1. amorphous oxide with a metal composition of In:Ga:Zn = 4:1:1, Ga atom (bonded to 4 O and 1 H; to 5 O without the defect; 1.93 Å from the defect) at an O vacancy holding one H (charge +1; as H on metal; the missing O was bonded to 2 In and 2 Ga; nearest metals Ga at 1.8 Å, Ga at 2.0 Å, In at 2.3 Å, In at 2.4 Å and Ga at 3.4 Å): LAK on r2SCAN geometries (remark: such values missed their lab check; a learned potential made the glass) ⁷¹Ga quadrupole coupling constant (C_Q) 37.5 MHz
2. bare Pt(111) versus amorphous SiO2 with 4.1 OH per nm², initial uptake of MoCl5 after the inhibitor acetylacetone (enol) (100 Pa; a full layer wherever it stays), precursor at 10 Pa: transition-state theory on r2SCAN+rVV10 (no better than guessing on published processes) (remark: this method missed its lab check on sticking probabilities; first steps on ideal surfaces, not a film's selectivity; one patch of a glass that a learned potential made; the slab has a lower form; this approach missed its lab check on selectivity; uptake on SiO2 may be too low) log10 of the Pt(111)/SiO2 uptake rate ratio at 250 °C -1.4, log10 of the Pt(111)/SiO2 uptake rate ratio at 400 °C -1.3, log10 of the Pt(111)/SiO2 uptake rate ratio at 550 °C -1.2
3. 4H-SiC in P63mc, Ge on Si's site next to interstitial H, 4H polytype, charge 0, spin 1/2, on the quasi-cubic site of Si, about Cs symmetry, nucleus: C with 4 Si at 1.89 to 1.91 Å and 1 H at 2.09 Å, 2.09 Å from the atom with the most spin: HSE06 (remark: this charge is never the stable one) ¹³C hyperfine tensor eigenvalue with the smallest absolute value 14.5 MHz, intermediate-magnitude principal value of the ¹³C hyperfine tensor 14.5 MHz, ¹³C hyperfine tensor eigenvalue with the largest absolute value 28.6 MHz, core contribution to A_iso(¹³C) -4.01 MHz
4. gas-phase dissociative ionization e⁻ + HfCp2Me → HfCp2⁺ + CH3 + 2 e⁻: B2GP-PLYP-D3(BJ)//ωB97X-D3(BJ) (remark: not checked against measurements) thermochemical threshold at 0 K 8.50 eV
5. hydroxylated monoclinic HfO2 (-111) facet with 2.3 terminal OH and 2.3 μ-OH groups per nm², C atom (bonded to 3 H and Al; C-Al 1.98 Å) of intact adsorbed AlMe2Cl, coverage 0.76 per nm²: PBEsol ΔSCF on r2SCAN+rVV10 geometries (remark: its lab check passed, but had no case like this) C 1s XPS peak position on a binding-energy scale zeroed at the adsorbate-free surface's vacuum level and calibrated with one measured line 288.36 eV
6. ZnTe in F-43m, interstitial Cu: DD-RSH-CAM (remark: a lower state may be missing; the guest may have taken a host atom's site; spin-orbit coupling matters here, and is left out; less sure for a partly filled d or f shell; this method missed its lab check) charge-state transition level (+1/−1) referenced to the VBM 2.20 eV, charge-state transition level (+1/−1) under the CBM 0.61 eV
7. beta-Si3N4, manganese-on-silicon substitution, charge +1, spin 1, about Cs symmetry, nucleus: Mn with 4 N at 1.74 to 1.78 Å, part of the defect and with the most spin: HSE06 (remark: not checked against measurements) nuclear quadrupole coupling constant of ⁵⁵Mn -26.0 MHz, η_EFG 0.83
8. perovskite-phase SrTiO3 with Ba occupying 1 of the Sr sites in 8 formula units, stress-free, space group R3m, pseudocubic axes a ≤ b ≤ c: r2SCAN+rVV10 (remark: not checked against measurements; functionals disagree on how polar it is; the cell is polar, so this may be a frozen ferroelectric's response; omits the quantum motion that keeps real SrTiO3 non-polar; includes local shifts around the defects) ionic polarization P_ion (nominal charges) 11.5 μC/cm²
9. orthorhombic NiSi in No. 62, tin interstitial defect: RPBE on r2SCAN geometries (remark: not checked against measurements; it pushes an atom of Ni off its site) solution energy of Sn relative to bulk Sn 4.07 eV
10. cubic Dy2O3, boron-on-oxygen substitution: DD-RSH-CAM (remark: the host's gap may be too wide; 4f levels left out) charge-state transition level (+4/+3) referenced to the VBM 3.90 eV, charge-state transition level (+4/+3) under the CBM 2.84 eV, charge-state transition level (+3/+2) referenced to the VBM 4.37 eV, charge-state transition level (+3/+2) under the CBM 2.37 eV, charge-state transition level (−1/−3) referenced to the VBM 6.38 eV, charge-state transition level (−1/−3) under the CBM 0.36 eV
11. gas-phase reaction SnH3Br → SnH3 + Br: PBE0-D3(BJ) initial-state Sn-Br bond length for the ligand that is lost 2.482 Å, summed Wiberg-Mayer bond order to the departing ligand 0.89, relaxed force constant of the bond that breaks 186 N/m, Q_Bader(L), L = leaving ligand, reactant geometry -0.54 e, electronic dissociation energy with fragments kept at their geometries in the reactant 353 kJ/mol
12. rutile TiO2 in No. 136, aluminum-on-titanium substitution, charge 0, spin 1/2, about C1 symmetry, nucleus: O with 3 Ti at 1.90 to 2.02 Å, 2.77 Å from the atom with the most spin, mean of 2 alike: PBEsol on HSE06 geometries isotropic hyperfine parameter a for ¹⁷O -3.11 MHz, b(¹⁷O) in A∥ = a + 2b -5.37 MHz, Voronoi atomic spin population ρ 0.033 electrons
13. c-BN, tungsten-on-boron substitution, charge +1, 2 unpaired electrons: PBEsol (remark: from a small supercell, whose images affect the defect strongly) d(W–N) for the 4 closest N atoms 1.87 Å, k_stretch(W–N) for the 4 nearest N atoms 30.0 eV/Å²
14. bare Pt(111), one impact of a neutral 6.8 eV Xe atom, incident at 45° from the normal, on a line that passes 1.09 Å from Pt at the top and 1.00 Å from Pt at the top, slab at 0 K, at the moment of the greatest force on the projectile: RPBE on r2SCAN geometries (remark: not checked against measurements; one trajectory, not a mean) P.E. w.r.t. the resting slab and a non-interacting projectile 3.89 eV
15. clean (100) surface of silicon with buckled dimers in a p(2×2) arrangement, one impact of a neutral 50 eV Ar atom, incident along the normal, on a line that passes 1.79 Å from Si at the top and 0.84 Å from Si 1.4 Å below the top, slab at 0 K, depths below the host's highest atom, negative above it: r2SCAN molecular dynamics (remark: one trajectory, not a mean) kinetic energy (KE) of the bombarding particle after 27.3 fs 28.01 eV, kinetic energy (KE) of the bombarding particle after 74.9 fs 3.20 eV, kinetic energy (KE) of the bombarding particle after 207 fs 2.62 eV, kinetic energy (KE) of the bombarding particle after 279 fs 3.16 eV, kinetic energy (KE) of the bombarding particle after 357 fs 3.44 eV
16. HF-mediated Si–N bond scission in the SiCN model cluster Si(CH3)(NH2)2-NHSiH3 in water, 3 further explicit waters, etchant at 1 mol/L, associative path: ωB97M-V/SMD//B3LYP-D4 (remark: this method missed its lab check) electronic energy of the sixth intermediate relative to the separated reactants (adduct) -90.4 kJ/mol, electronic energy of the seventh transition state relative to the separated reactants (Si-N breaks) -84.3 kJ/mol, relative electronic energy of the product complex (separated reactants set to zero) -137.4 kJ/mol